H/Ge(110) at a coverage of one H on every top-layer Ge atom, etch step (*Ge)(*GeH)2Ge• + XeF2(g) → (*Ge)(*GeH)2GeF + XeF(g) (the dangling bond taking F from XeF2), lateral cell size: 1.36 nm² / HSE06-D3(BJ)//r2SCAN+rVV10 (remark: this method missed its lab check on barriers; no saddle was found; other bonds change too; semilocal DFT tends to lower or remove radicals' barriers; the barrier from the intact adsorbed state is unknown) / overall activation barrier including desorption (largest uphill energy difference from any state to a later one): 2.30 eV
layered hexagonal phase of AlN containing magnesium at 8.33% and titanium at 8.33% of the cation sites, constrained to stay flat, Al40Mg4Ti4N48 SQS supercell, one configuration, coherent with wurtzite (0001) at -2% biaxial strain / r2SCAN+rVV10 / average AIM (Bader) charge of Al: 2.52 e / average AIM (Bader) charge of Mg: 1.69 e / average AIM (Bader) charge of Ti: 2.04 e / average AIM (Bader) charge of N: -2.42 e
ZnO(10-10) (wurtzite), fluorinated, 11.9 F per square nanometre, surface O atom (bonded to 2 Zn, and to Al of the adsorbate; 1.5 Å below the adsorbate-free surface's top heavy atom) beside reacted AlMe2Cl (split into C2H6Al (on F, O and Zn) and Cl (on Zn)), coverage 0.75 × 10¹⁴ cm⁻² / r2SCAN+rVV10 (remark: the surface is metastable, as it has a lower form; other products may be lower) / shortest O–Zn bond: 1.88 Å / O-Zn bond length (max): 1.95 Å / oxygen–aluminum bond distance to the adsorbate: 1.81 Å
the gas-phase dissociative ionization e⁻ + Nb(NtBu)Br → Nb(NtBu)⁺ + Br + 2 e⁻ / CCSD(T)//ωB97X-D3(BJ) (remark: not checked against measurements; some of this molecule's thresholds have a large triples correction) / 0 K thermochemical threshold energy: 10.60 eV
luzonite Ga3AlAs4 in P-43m, Na on Al's site, an ordered alloy / HSE06 hybrid DFT / nearest-neighbour Na–As distance, charge state 0: 2.71 Å / Na displacement from the ideal lattice site, charge state 0: 0.46 Å / nearest-neighbour Na–As distance, charge state -1: 2.65 Å / Na displacement from the ideal lattice site, charge state -1: 0.39 Å / nearest-neighbour Na–As distance, charge state -2: 2.60 Å / Na displacement from the ideal lattice site, charge state -2: 0.02 Å
Mg_5 cluster on the clean TaC(100) surface, lowest-lying isomer found, unreacted with the support / DFT (PBEsol) (remark: the same calculation in r2SCAN+rVV10 missed its lab check; a larger cell may hold a lower, longer shape) / energy gain per atom on clustering of isolated adatoms (positive if clustering is favorable): 0.56 eV / detachment energy of one atom to an isolated adatom: 0.53 eV / ΔE per atom relative to bulk metal: -0.06 eV / mean adsorption energy per atom relative to free atoms (positive = exothermic): 1.78 eV / dissociation energy into adsorbed 3-atom and 2-atom clusters: 0.79 eV
Ir(Me-amd)(CO)2* → Ir(CH3NC(CH3)NCH2)(CO)2* + H* over Ir(111) at 7.4 preadsorbed O per nm², 1.61 nm² cell, Me-amd: N,N'-dimethylacetamidinate / harmonic transition-state theory on optB88-vdW//rev-vdW-DF2 (remark: the same calculation in rev-vdW-DF2 missed its lab check on clean surfaces' barriers; may be too fast, as any rise to the separated fragments isn't counted) / log₁₀ of the forward rate constant kf (s⁻¹) at 200 °C: 9.0 / log₁₀ of the forward rate constant kf (s⁻¹) at 300 °C: 10.0 / log₁₀ of the forward rate constant kf (s⁻¹) at 400 °C: 10.7 / log10 of the reactive sticking probability at 300 °C, assuming no blocking by the layer: 0.0
Al(CH3)Cl2* → Al(CH3)Cl* + Cl*, Al/Cu-terminated η2-CuAl(001), axes b < c < a / harmonic transition-state theory on r2SCAN+rVV10//rev-vdW-DF2 (remark: the same calculation in rev-vdW-DF2 missed its lab check on barriers) / log₁₀ of the forward rate constant kf (s⁻¹) at 200 °C: 5.5 / log₁₀ of the forward rate constant kf (s⁻¹) at 300 °C: 6.9 / log₁₀ of the forward rate constant kf (s⁻¹) at 400 °C: 7.8 / log10(k_rev/s⁻¹) at 300 °C, per site at unit coverages: 9.5 / log10 of the reactive sticking probability at 300 °C: 0.0
monoclinic HfO2(001) film with Ti3AlC(001) top and bottom electrodes, C atom (bonded to 6 Ti at 2.03 to 2.16 Å; 4.1 Å from the defect's centre; 2.0 Å into the electrode from the electrode's outer plane) at N on C's site (2.1 Å into the electrode from the electrode's outer plane) in a stack / LAK ΔSCF on r2SCAN geometries (remark: atoms' shifts narrowly missed their lab check; one small model of the interface; the stack's own moments are left out) / C 1s BE (vs. EF, calibrated to one measured line): 282.05 eV / C 1s XPS chemical shift from the mean line of the electrode interior in the defect-free stack: 0.05 eV
the aqueous cleavage of the Si-O bond of SiF3-OSn(OH)3 (a cluster model of a silicate of Sn) by water, 3 further explicit waters, in pure water, associative path / PBE0-D3(BJ)/SMD//B3LYP-D4 (remark: this method missed its lab check; includes the metal's uptake of water; the metal may hold too few waters; forms with a further bridge, which can be much lower, were left out) / ΔG(separated reactants → reactant complex) at 25 °C: -39.1 kJ mol⁻¹ / G(TS1) − G(separated reactants) for Si–O formation at 25 °C: -5.6 kJ mol⁻¹ / relative Gibbs energy of intermediate 1 (adduct, 25 °C, separated reactants = 0): -13.2 kJ mol⁻¹ / ΔG of the second intermediate vs. separated reactants (adduct, 25 °C): -28.9 kJ mol⁻¹ / ΔG(TS3, 2 H transfers) vs. separated reactants at 25 °C: -1.0 kJ mol⁻¹ / G(INT3, adduct) − G(separated reactants) at 25 °C: -20.2 kJ mol⁻¹
Nb-doped cubic SrTiO3 (Pm-3m) with 12.5% of the Ti sites substituted (2.1×10²¹ cm⁻³), periodic dopants in charge state q = 0, undoped lattice parameters from r2SCAN, w/o SOC / HSE06 on r2SCAN geometries (remark: this method missed its lab check; forms that distort the whole host were lower) / rigid-band electron optical effective mass of the undoped host at equal carrier density: 0.729 m_0 / unscreened Drude plasma frequency of the pure host with equivalent rigid-band electron doping: 1.99 eV
amorphous In-Ga-Zn oxide (In:Ga:Zn = 3:1:1), O atom (bonded to 4 In; 3.99 Å from the defect) at an O vacancy holding two H (charge +2; as one H on metal and a hydroxyl; the missing O was bonded to 2 In and 1 Ga; nearest metals Ga at 1.7 Å, In at 2.3 Å, In at 2.9 Å, In at 3.3 Å and Zn at 3.4 Å) / HSE06 on r2SCAN geometries (remark: such values missed their lab check; a learned potential made the glass; includes a lasting rearrangement of the glass) / C_Q(¹⁷O): 2.95 MHz
bare monoclinic HfO2(-111), reaction ZnEt2 → ZnEt* + Et* (dissociative adsorption), 1.31 nm² cell / r2SCAN+rVV10 (remark: this method missed its lab check on barriers; a higher saddle may lie on the way; a lower path may exist) / reaction barrier with respect to the adsorbed initial state: 0.72 eV / TS energy relative to isolated reactants: -0.95 eV / reverse activation barrier Ea,r: 0.11 eV / overall energy barrier (largest rise from any state to a subsequent one): 0.72 eV
VN (vanadium(III) nitride) in P-6m2, vacancy-assisted Ca migration, on the V sublattice, in a pair with one V vacancy / r2SCAN meta-GGA (remark: a structure wasn't relaxed in its final electronic state) / QB(Ca, TS) from Bader charge analysis: 1.27 e / Ca magnetic moment at the saddle point: 0.09 Bohr magnetons / V_rel (saddle point): 9.9 Å³ / minimum Ca-N distance at the transition state: 2.15 Å / minimum Ca-V distance at the transition state: 2.67 Å
β-Si3N4(0001) (NH2: 6.0/nm², NH: 6.0/nm²), reaction Ta-N-H* + Ti(NMe2)4 → Ta-N-Ti(NMe2)3* + HNMe2 (next cycle's ligand exchange; following N-H* + TaCl5 → N-TaCl4* + HCl and then N-TaCl4* + NH3 → N-TaCl3(NH2)* + HCl and then N-TaCl3(NH2)* + NH3 → N-TaCl2(NH2)2* + HCl and then N-TaCl2(NH2)2* + NH3 → N-TaCl(NH2)3* + HCl and then N-TaCl(NH2)3* + NH3 → N-Ta(NH2)4* + HCl; the grafted Ta is bonded to one NH of the surface), computational cell spanning 1.50 nm^2 / r2SCAN+rVV10 (remark: other bonds change too) / zero-point correction to the activation barrier (from the start of the path): -0.10 eV / ΔE_ZPE of the TS, referenced to infinitely separated reactants: -0.10 eV / ΔZPE (separated reactants → separated products): -0.01 eV
amorphous Al2O3 between W(110) electrodes with 6.2 more O per nm², W atom (bonded to 1 O at 2.24 Å and 10 W at 2.65 to 3.28 Å; bonded to the added W; in the electrode's outer plane) at W on Al's site (2.4 Å into the amorphous Al2O3 from the electrode's outer plane) in a stack / PBEsol ΔSCF on r2SCAN geometries (remark: atoms' shifts narrowly missed their lab check; one small model of the interface; the stack has a lower, rebuilt form; includes a wider rearrangement of the stack) / defect-induced shift in the W 4f binding energy of the same atom: -0.12 eV / W 4f initial-state shift referenced to the same atom without the defect: -0.12 eV / screening part of the defect-induced W 4f core-level shift (same atom, with vs. without the defect): 0.00 eV